Simulation summary

tetragonal La5AgSn2 in I4/mmm, zinc incorporated on the silver sublattice (Zn_Ag), 1/4 substitution by MACE-MPA-0 (machine-learned potential) -> substitutional energy -0.04 eV
Ge2STe in Pmc21, sheet, 4 layers by rVV10 (remark: doubtful) -> electron affinity χ 3.71 eV
monoclinic Sr6Co2C6P5N in Pm by GW (G0W0 from PBEsol) -> calculated band gap Eg 1.00 eV
CuGa2AsTe2 in I-4m2 by PET-MAD-S 1.6 (machine-learned potential) -> C44 38.28 GPa, polycrystalline Poisson's ratio ν (Hill average) 0.277, longitudinal acoustic velocity (polycrystalline average) 4.029 km s⁻¹, speed of sound (shear waves, polycrystal) 2.239 km s⁻¹, Debye temperature (elastic) 251.0 K
rhombohedral YLuO3 in R-3, (0001) face, 9.9-Å-thick slab by HSE06 -> IP 4.43 eV
rhombohedral TaBi6O12 in R-3, neutral helium interstitial (He_i), relative to the pure elements, supercell of 38 atoms by r²SCAN+SOC (remark: doubtful: it includes the strain energy of another functional's geometry) -> defect formation enthalpy ΔHf 0.26 eV
rhombohedral Po2Bi2S in R-3m, 2D sheet, layer count 1 by HSEsol -> calculated band gap Eg 1.02 eV
monoclinic Sr6Si2SO in C2/m by r2SCAN -> Debye temperature (elastic) 250.9 K